Q: What does HSE06 give for monoclinic HfCe2Ca3P6 (space group C2/m)?
A: The calculated smallest direct gap is 1.29 eV, the calculated E_gap with SO coupling is 0.74 eV and the calculated lowest direct energy gap with spin–orbit effects is 1.17 eV.

Q: What does r²SCAN give for tetragonal BiNi4Sr2Sb3 (space group P-4m2)?
A: The imaginary part of the dielectric constant due to interband transitions at 0.5 eV is 73, the imaginary part of the dielectric constant due to interband transitions at 0.75 eV is 37, the imaginary part of the dielectric constant due to interband transitions at 1 eV is 29, the imaginary part of the dielectric constant due to interband transitions at 1.25 eV is 14, the imaginary part of the dielectric constant due to interband transitions at 1.5 eV is 12 and the imaginary part of the dielectric constant due to interband transitions at 2 eV is 8.0.